Calculated properties

- α-cristobalite SiO2(101) with a single-silanol density of 4.9 nm⁻², band of the twist of CH2 bonded to two C (the higher in wavenumber of 2 such; one mode per cell) at the reacting site after the step O-H* + SiMe3(NC4H8) → O-SiMe2(NC4H8)* + CH4, cell area 1.6 nm²: PBEsol (remark: not checked against measurements; the product may have lower forms) infrared intensity (per cell, field normal to the surface) 12 km/mol
- clean Ru(0001) surface, band of the rock of NH2 bonded to two Ru (one mode per cell) at the reacting site before the step NH2* → NH* + H* (earlier: NH2 is adsorbed alone), cell area 1.0 nm²: PBEsol (remark: not checked against measurements) infrared intensity (per cell, field normal to the surface) 0.0 km/mol
- β-Si3N4(0001) with 6.0 NH2/nm² and 6.0 NH/nm², band of the bend of CH bonded to two C and Hf (the 4th highest in wavenumber of 5 such; 5 modes per cell) at the reacting site after the step N-H* + Hf(MeCp)2Me(OMe) → N-Hf(MeCp)2(OMe)* + CH4, cell area 1.5 nm²: rev-vdW-DF2 (remark: not checked against measurements; the product may have lower forms) infrared intensity (per cell, field normal to the surface) 43 km/mol
- otherwise adsorbate-free Si(001)(2×1), band of the Si-Cl stretch of Cl bonded to Si (one mode per cell) at the reacting site before the step Cl* + H* → HCl(g) (at the two atoms of one dimer (Si-Cl and Si-H)), cell area 2.4 nm²: r²SCAN+rVV10 (remark: not checked against measurements) infrared intensity (per cell, field normal to the surface) 23 km/mol